Simulation summary

Mo3Si [Pm-3n], randomly placed interstitial N atoms, 6.2 per 100 lattice sites, atoms at rest, averaged over directions by LDA + Kubo-Greenwood on PBEsol geometries (remark: not checked against measurements) -> residual resistivity ρ0 70.2 micro-ohm cm, specific residual resistivity of the defects ρ0/c 11 μΩ cm per % of sites
rhodium metal [Fm-3m], random substitution of rhodium by rhenium, 12.0 defects per 100 lattice sites, static lattice, directionally averaged by LDA + Kubo-Greenwood on PBEsol geometries -> residual resistivity ρ0 19.3 micro-ohm cm, specific residual resistivity of the defects ρ0/c 1.6 μΩ cm per % of sites